Simulation summary

Task: estimate the ωB97M-V/SMD//B3LYP-D4 with no outer waters result for the ligand exchange [Ti(OH)₄(H₂O)₂] + C₂H₄O₃ → [Ti(C₂H₃O₃)(OH)₃(H₂O)] + 2 H₂O in water (ligand, in any protonation state: glycolate) (remark: not checked against measurements, and ωB97M-V/SMD's mean absolute error on binding constants is 8.1 log units).
Answer: log K at 25 °C 7.9 and standard Gibbs free energy change for the reaction at 25 °C -45.1 kJ/mol

Task: estimate the rev-vdW-DF2 result for c-C(CHCH₃)CHCH(O)CHCH/Ru(101̄1) (remark: this method missed its lab check).
Answer: formation energy referenced to gas-phase CH₄, H₂O and H₂ 4.83 eV

Task: estimate the r²SCAN result for nitrogen displaced off-center from the silicon lattice site in cubic trinickel silicide (Pm3̄m, no. 221) (remark: not checked against measurements).
Answer: E_f − E_f,min for N sites, Ni-rich limit bounded by zero native defect formation energy 0.29 eV, E_f − E_f,min for N sites, Si-rich limit bounded by zero native defect formation energy 1.86 eV and defect formation energy relative to the lowest-energy N site, with chemical potentials halfway between their extremes 1.07 eV

Q: What does ωB97X-D3(BJ) give for gaseous Nb(NtBu)Cl2⁺ (singlet, cation of: (tert-butylimido)dichloroniobium)?
A: The R_Nb–N is 1.689 Å, the Nb–Cl distance (center to ligand) is 2.232 Å, the Cl-Nb-Cl bond angle is 110 ° and the chlorine–niobium–nitrogen angle is 104 °.